Calculated properties

Crystal  Space group  System  lab value  Functional  Remark  Result
cubic ruthenium diselenide  -  -  -  DFT (r2SCAN)  -  highest zone-centre vibration of the computed cell 276.3 cm⁻¹
monoclinic Fe₄Co(100) surface  C2/m, No. 12  6.9 Å thick film  -  DFT (PBEsol)  doubtful  work function 4.69 eV
cubic ordered InSb₀.₇₅As₀.₂₅  P4̄3m, No. 215  -  -  r2SCAN+D4  doubtful  highest zone-centre vibration of the computed cell 189.8 cm⁻¹
trigonal NbSSe  P3̄m1, No. 164  substitutional chlorine impurity at the selenium site, site fraction 1/8  -  PBE+D3(BJ)  -  density of states within about 0.4 eV of the Fermi level 0.617 states/eV per atom
cubic cadmium(II) telluride  F4̄3m, No. 216  -  band gap 1.5 eV (bulk)  HSE06@PBE  -  theoretical smallest direct gap 1.497 eV
cubic molybdenum monocarbide (MoC)  F4̄3m, No. 216  (110) facet, 11.5 Å thick film  -  DFT (PBE)  -  density of states within about 0.2 eV of the Fermi level 0.538 states/eV per atom
SnCu  -  film, in (101̄0) orientation,, thickness of about 7 Å, with substitution of the outermost Sn by Au  -  DFT (PBEsol)  -  density of states within about 0.2 eV of the Fermi level 0.454 states/eV per atom
orthorhombic PdNiSi₂  Pmc2₁, No. 26  -  -  DFT (PBEsol)  -  density of states within about 0.2 eV of the Fermi level 0.278 states/eV per atom